First-principles data

* Sc6Te2S [P21/c], (13-1) surface: DFT-r2SCAN work function 3.21 eV